compound & space group & method & ΔE_RPA relative to the competing phase mixture [meV/atom] \\
\hline
hexagonal Hf2Ni3Si & P6_3/mmc & the RPA on the rivals' mixture (on r2SCAN's orbitals) & 52 \\
PbTi2O6 & C2/m & the RPA on the rivals' mixture (on r2SCAN's orbitals) & 24 \\
monoclinic Hf2V2C3 & C2/m & the RPA on the rivals' mixture (on r2SCAN's orbitals) & 32 \\
orthorhombic Mg2ZnSe2S & Cmc2_1 & the RPA on the rivals' mixture (on r2SCAN's orbitals) & 41 \\
trigonal GaGeO3 & P-31m & the RPA on the rivals' mixture (on r2SCAN's orbitals) & 55 \\
ilmenite-type TiSnO3 & R-3 & the RPA on the rivals' mixture (on r2SCAN's orbitals) & 25 \\
SrAu2O4 & I41/a & the RPA on the rivals' mixture (on r2SCAN's orbitals) & -222 \\
monoclinic Sc6Se5 & C2/m & the RPA on the rivals' mixture (on r2SCAN's orbitals) & 73 \\
orthorhombic ErIrP & Pnma & the RPA on the rivals' mixture (on r2SCAN's orbitals) & 97 \\
orthorhombic TaV2C & Cmcm & the RPA on the rivals' mixture (on r2SCAN's orbitals) & 50 \\
monoclinic Ti5MoN6 & C2/m & the RPA on the rivals' mixture (on r2SCAN's orbitals) & 17 \\